Calculated properties

According to ωB97X-D3(BJ), gaseous RuEt⁻ (triplet, anion of: ethylruthenium) has a ruthenium–carbon distance (centre to ligand) of 2.034 Å. At the LAK on r2SCAN geometries level, an O atom (bonded to 2 In and 2 Zn at 1.93 to 2.32 Å) in amorphous mixed oxide of indium, gallium and zinc in the atomic proportions 5:1:6 (defect-free quenched configuration #4) (remark: such values missed their lab check; a learned potential made the glass) shows a nuclear quadrupole coupling constant C_Q of ¹⁷O of 2.68 MHz.